First-principles data

crystal  system  functional  remark  result
Si(100)-2×1 fully covered by H–Si–Si–NH₂ dimers with the same orientation along the row  reaction Si-H* + Ru(EtCp)2 → Si-Ru(EtCp)* + EtCpH (Ru(EtCp)2 = bis(ethylcyclopentadienyl)ruthenium) at a full inhibitor layer of butanethiol (bound by BuSH + NH2* → C4H9S* + NH3; 3.4 per nm²), cell footprint 1.18 nm²  optB88-vdW//r2SCAN+rVV10  not checked against measurements  apparent activation energy relative to the separated reactants 1.46 eV; energy barrier with respect to the adsorbed state 2.36 eV; E(adsorbed products) − E(separated reactants) 1.27 eV; overall reaction energy, separated reactants to separated products 0.96 eV
clean Ru(0001)  reaction Hf(NMe2)4 → C8H23HfN4* + H* (by C-H scission; Hf(NMe2)4 = tetrakis(dimethylamido)hafnium) at a full inhibitor layer of p-toluidine (bound by toluidine → C7H8N* + ½ H2; 1.9 per nm²), cell footprint 1.57 nm²  r2SCAN+rVV10  an unconfirmed saddle  C–H distance between the reacting atoms in the transition state 1.77 Å; H–Ru distance between the reacting atoms in the transition state 2.07 Å; C–Ru distance between the reacting atoms in the transition state 2.57 Å
bare cubic TaN(100), distorted  inhibitor layer of bis(dimethylamino)dimethylsilane (bound by SiMe2(NMe2)2 → SiC4H12N* + C2H6N*), cell footprint 1.54 nm²  RPBE//r2SCAN+rVV10  r2SCAN+rVV10 missed its lab check on layers' densities and losses; its electronic state is in doubt  reaction energy per newly adsorbed molecule as the surface density rises from 0 to 0.6 molecules/nm² -0.14 eV
(0001) surface of wurtzite CoO bearing 5.7 bridging OH groups per square nanometre, representing cobalt native oxide  reaction MoO2Br2 → MoO2Br* + Br* (with one of the surface's O pulled off it and onto the Mo in the product's settled form), cell footprint 1.40 nm²  optB88-vdW//r2SCAN+rVV10  r2SCAN+rVV10 missed its lab check on barriers; a lower path may exist; an unconfirmed saddle; includes a rearrangement of the surface; this method nearly closes the oxide's gap  energy barrier with respect to the adsorbed state 1.02 eV
amorphous HfO₂ with 6.7 OH per 100 Å² of surface  HfCl4 adsorbed on a full inhibitor layer of 1-hexyne (bound by BuCCH + OH* → C6H9* + H2O; 5.0 per nm²), less one molecule per cell,, cell footprint 1.19 nm²  transition-state theory on HSE06-D3(BJ)//r2SCAN+rVV10  not checked against measurements; it binds more strongly between the inhibitors; one patch of a glass that a learned potential made; rates may be too high at low temperature; with estimated vibrations  molecular desorption activation energy from the local Arrhenius slope at 250 °C 0.58 eV; log10 of the molecular desorption rate constant in s⁻¹ at 150 °C 9.5; log10 of the molecular desorption rate constant in s⁻¹ at 250 °C 10.9; log10 of the molecular desorption rate constant in s⁻¹ at 350 °C 11.8
Cu₂O(100) surface with 5.6 bridging OH per nm² (a model of copper's native oxide), on which O-H* + MoO₂Br₂ has given O-MoO₂Br* + HBr, carrying that product  reaction MoO2Br* + H2 → MoHO2* + HBr, 1.43 nm² surface unit cell, gas-phase pressure of 10 Pa  transition-state theory on HSE06-D3(BJ)//r2SCAN+rVV10  not checked against measurements  log10 of the net rate per site in s⁻¹ at 150 °C, for this reaction in the absence of competing ones -14.3; log10 of the net rate per site in s⁻¹ at 250 °C, for this reaction in the absence of competing ones -11.1; log10 of the net rate per site in s⁻¹ at 350 °C, for this reaction in the absence of competing ones -8.9; log10 of the net rate per site in s⁻¹ at 450 °C, for this reaction in the absence of competing ones -7.3
O-precovered Mo(110) (θ = 0.5 ML, threefold hollows, 2×1 structure)  reaction RuCp2 → C10H9Ru* + H* (by C-H scission, on the surface's metal atoms; RuCp2 = bis(cyclopentadienyl)ruthenium), 1.12 nm² surface unit cell, gas-phase pressure of 10 Pa  transition-state theory on optB88-vdW//r2SCAN+rVV10  r2SCAN+rVV10 missed its lab check on sticking probabilities; assumes that the H is carried off  log10 of the net rate per site in s⁻¹ at 150 °C, for this reaction in the absence of competing ones 0.3; log10 of the net rate per site in s⁻¹ at 250 °C, for this reaction in the absence of competing ones 0.3; log10 of the net rate per site in s⁻¹ at 350 °C, for this reaction in the absence of competing ones 0.3; log10 of the net rate per site in s⁻¹ at 450 °C, for this reaction in the absence of competing ones 0.3
disordered RuO2 layer on Ru(0001), with 3.8 OH per nm² (a model of ruthenium's native oxide)  bis(ethylcyclopentadienyl)ruthenium adsorbed on a full inhibitor layer of bis(dimethylamino)dimethylsilane (bound by SiMe2(NMe2)2 + H* → SiC4H12N* + C2H7N; 1.9 per nm²), 1.57 nm² cell  optB88-vdW//r2SCAN+rVV10  not checked against measurements; its electronic state is in doubt; one patch of a glass that a learned potential made  energy of molecular adsorption, with negative values meaning bound -1.00 eV
bare TiN(100) slab  reaction ZrCp(NMe2)3 → Zr(NMe2)3* + C5H5* (ZrCp(NMe2)3 = (cyclopentadienyl)tris(dimethylamido)zirconium), 1.16 nm² surface unit cell, gas-phase pressure of 10 Pa  transition-state theory on rev-vdW-DF2//r2SCAN+rVV10  this method missed its lab check on sticking probabilities; crowded by its periodic images; from a constrained structure, not a true saddle; the product can fall back, so it assumes a further step that takes 1 s; with estimated vibrations  log10 of the net rate per site in s⁻¹ at 150 °C, for this reaction in the absence of competing ones -0.8; log10 of the net rate per site in s⁻¹ at 250 °C, for this reaction in the absence of competing ones -1.9; log10 of the net rate per site in s⁻¹ at 350 °C, for this reaction in the absence of competing ones -4.5; log10 of the net rate per site in s⁻¹ at 450 °C, for this reaction in the absence of competing ones -6.3
bare W(110)  reaction Mo(NtBu)2(NMe2)2 → Mo(NtBu)2(NMe2)* + NMe2* (Mo(NtBu)2(NMe2)2 = bis(tert-butylimido)bis(dimethylamido)molybdenum) at a full inhibitor layer of aniline (bound by aniline → C6H6N* + ½ H2; 2.7 per nm²), less one molecule per cell,, 1.48 nm² cell  optB88-vdW//r2SCAN+rVV10  not checked against measurements; an unconfirmed saddle  apparent activation energy relative to the separated reactants -0.14 eV; energy barrier with respect to the adsorbed state 1.21 eV; ΔE‡ shift of the TS level by the inhibitor (inhibited − uninhibited, best site on each) 4.65 eV
amorphous SiO₂ with 4.1 OH per 100 Å² of surface  reaction O-H* + Ru(EtCp)2 → O-Ru(EtCp)* + EtCpH (Ru(EtCp)2 = bis(ethylcyclopentadienyl)ruthenium) at a full inhibitor layer of bis(dimethylamino)dimethylsilane (bound by SiMe2(NMe2)2 + H* → SiC4H12N* + C2H7N; 2.1 per nm²), less one molecule per cell,, 1.45 nm² surface unit cell, gas-phase pressure of 10 Pa  transition-state theory on optB88-vdW//r2SCAN+rVV10  not checked against measurements; one patch of a glass that a learned potential made; the reference layer relaxed to a lower form; the slab has a lower form; with estimated vibrations  log10 of the net rate per site in s⁻¹ at 150 °C, for this reaction in the absence of competing ones -17.1; log10 of the net rate per site in s⁻¹ at 250 °C, for this reaction in the absence of competing ones -12.8; log10 of the net rate per site in s⁻¹ at 350 °C, for this reaction in the absence of competing ones -10.6
bare NiAl(110) slab  reaction MoOCl4 → MoOCl3* + Cl*, cell footprint 0.92 nm²  r2SCAN+rVV10  not checked against measurements  E(adsorbed products) − E(separated reactants) -3.51 eV
clean Cu(111)  reaction C5H9O2* → C4H9* + CO2 at a full inhibitor layer of pivalic acid (bound by tBuCOOH → C5H9O2* + ½ H2; 3.4 per nm²), cell footprint 1.48 nm²  optB88-vdW//r2SCAN+rVV10  r2SCAN+rVV10 missed its lab check on layers' densities and losses  ΔE‡ 2.81 eV; reaction energy ΔE, products fully separated 1.25 eV
bare amorphous Al2O3  reaction HfCl4 → HfCl3* + Cl* at a full inhibitor layer of aniline (bound by aniline → C6H6N* + H*; 2.7 per nm²), 1.11 nm² cell  r2SCAN+rVV10  one patch of a glass that a learned potential made  qB(reacting Al, TS) from Bader charge analysis 2.58 e; qB(reacting O, TS) from Bader charge analysis -1.71 e; qB(reacting Hf, TS) from Bader charge analysis 2.56 e; qB(reacting Cl, TS) from Bader charge analysis -0.79 e
amorphous WO3 with 4.1 OH per nm² (a model of tungsten's native oxide)  reaction O-[C6H11]* + MoO2Cl2 → O-MoOCl2(O[C6H11])* at a full inhibitor layer of 3-hexyne (bound by hexyne + H* → C6H11*; 2.7 per nm²), less one molecule per cell,, 1.46 nm² cell, gas at 10 Pa  transition-state theory on r2SCAN+rVV10  not checked against measurements; one patch of a glass that a learned potential made; the product can fall back, so it assumes a further step that takes 1 s; with estimated vibrations  log10 of the net rate per site in s⁻¹ at 250 °C, for this reaction in the absence of competing ones -12.8; log10 of the net rate per site in s⁻¹ at 400 °C, for this reaction in the absence of competing ones -10.9; log10 of the net rate per site in s⁻¹ at 550 °C, for this reaction in the absence of competing ones -11.4
hydroxylated m-ZrO₂(-111) slab carrying 4.5 bridging OH per nm²  reaction O-H* + MoO2(acac)2 → O-MoO2(acac)* + Hacac (MoO2(acac)2 = bis(acetylacetonato)dioxomolybdenum), 1.33 nm² surface unit cell, gas-phase pressure of 10 Pa  transition-state theory on HSE06-D3(BJ)//r2SCAN+rVV10  not checked against measurements; with estimated vibrations  kB T² d ln k_des/dT for the gaseous product at 250 °C 0.82 eV; 250 °C desorption rate constant of the gaseous product, as log10(k/s⁻¹) 9.2